DFT results

Q: What does RPBE//rev-vdW-DF2 give for *CCHCHCHCC + *O → *CCCHCHCC + *OH on Mo(321)?
A: The activation barrier from the separately adsorbed reactants is 1.81 eV.

Task: estimate the optB88-vdW//rev-vdW-DF2 result for *CH₂C(C)C(CH₃)CO + *O → *CHC(C)C(CH₃)CO + *OH on Ru(101̄5) (remark: the same calculation in rev-vdW-DF2 missed its lab check; the barrier may be far too high, as the path may not begin at the reactant's lowest pose).
Answer: activation barrier from the separately adsorbed reactants 2.39 eV